r²SCAN predicts that trigonal TiBe2Ca3Si2As6O20 (space group P-3c1) has a distance to the next valence band of 0.21 eV.

r²SCAN predicts that FeNiIr2 (space group I-4m2) has a reflectance (450 nm) of 69 %, a reflectance (550 nm) of 69 %, a reflectance (633 nm) of 67 % and a reflectance (650 nm) of 67 %.

r2SCAN+rVV10 gives KYGa2I6 (space group R3) a formation energy of -1.07 eV/atom.

r²SCAN predicts that La2Ru12Si7 (space group P-6) has an absorption of a small sphere in water (400 to 700 nm) of 14 μm²/μm³ and an absorption of a small sphere in water (700 to 1350 nm) of 4.7 μm²/μm³.